Calculated properties

With r2SCAN+rVV10 on rev-vdW-DF2 geometries, we obtain for one Sr atom on free-standing monolayer 1H-NbS2 with two S vacancies, one in each face and as close as they can be (remark: this method missed its lab check; noisy, as this method makes the sheet falsely magnetic) an energy relative to the free atom (at the transition state for passing through) of -1.49 eV and an energy relative to an adatom on the pristine sheet (at the transition state for passing through) of 3.83 eV.